Computed values

| Formula | System | Theory | Remark | log10(R_Pt(111)/R_Si3N4) for uptake at 150 °C | log10(R_Pt(111)/R_Si3N4) for uptake at 250 °C | log10(R_Pt(111)/R_Si3N4) for uptake at 350 °C |
|---|---|---|---|---|---|---|
| bare Pt(111) surface versus an amorphous Si3N4 surface with 4.3 NH2 per nm² and 4.3 NH per nm² | initial uptake of bis(acetylacetonato)dioxomolybdenum with no inhibitor, precursor at 10 Pa | transition-state theory on r²SCAN+rVV10 (no better than guessing on published processes) | this method missed its lab check on sticking probabilities; first steps on ideal surfaces, not a film's selectivity; one patch of a glass that a learned potential made; the slab has a lower form; this approach missed its lab check on selectivity; uptake on Pt(111) may be too high; uptake on Si3N4 may be too low | 1.2 | 2.2 | 3.0 |